Calculated properties

pristine Cu(100), C atom (bonded to 3 H and C) of intact adsorbed EtSH, surface coverage 0.99 nm⁻² by r²SCAN+rVV10 => bond length C-H 1.09 Å, bond length C-C 1.51 Å, height above the adsorbate-free surface's top heavy atom 3.7 Å
α-cristobalite SiO2(101) with 4.9 single silanols per nm², C atom (bonded to 3 H and Ga; one of 2 alike) of intact adsorbed GaMe2(OiPr), coverage 0.61 per nm² by r²SCAN+rVV10 => bond length C-H 1.09 Å, bond length C-Ga 1.95 Å, height above the adsorbate-free surface's top heavy atom 1.3 Å